According to r2SCAN+rVV10, Co₁₆Ge₇Hf₆ (space group Fm3̄m, #225) has a density of 11.13 g/cm³, an energy above competing phases of 18 meV/atom, a cohesive energy of 5.53 eV/atom and a states at Fermi level of 0.37 per eV per atom.
According to r²SCAN, the (021) surface of CoTh3Te2 (space group C2/m) (no spin) has a surface energy of 0.95 J/m2.
According to r²SCAN, Na₅O₄Y (space group Pbca, #61) has a density of 2.83 g/cm³, an energy above competing phases of 60 meV/atom and a cohesive energy of 4.06 eV/atom.
At the r²SCAN level, BaNi2P2 (space group I4/mmm) shows a density of 5.72 g/cm³, an energy above competing phases of -5 meV/atom, a cohesive energy of 4.51 eV/atom and a states at Fermi level of 0.66 per eV per atom.